crystal  symmetry  system  functional  remark  result
alpha-quartz SiO2  P3221  As on Si's site next to Mg on Si's site, charge 0, spin 1/2, about C1 symmetry, nucleus: As with 4 O at 1.62 to 1.70 Å, part of the defect, 4.19 Å from the atom with the most spin  DD-PBE0 on HSE06 geometries  HSE06, which gave the structure, may spread the hole too far  quadrupole coupling eQVzz/h of ⁷⁵As -99.1 MHz; net spin on the atom (in its Voronoi cell) 0.000 electrons
dissociative electron ionisation of an isolated SOBr molecule giving neutral SBr, O⁺ and 2 outgoing electrons  -  -  CCSD(T)//ωB97X-D3(BJ)  not checked against measurements  thermochemical threshold energy at 0 K 18.07 eV
the reaction CH3CHNCH3* → CH3CNCH3* + H* on Ru(10-11)  -  -  r2SCAN+rVV10//rev-vdW-DF2  the same calculation in rev-vdW-DF2 missed its lab check  activation barrier from the adsorbed reactant 0.10 eV; energy of the transition state relative to the gas-phase reactant -2.49 eV
splitting of a free WOCl₃ molecule into neutral WCl₃ and O fragments  -  -  B2GP-PLYP-D3(BJ)//ωB97X-D3(BJ)  not checked against measurements  bond dissociation energy at 0 K 7.27 eV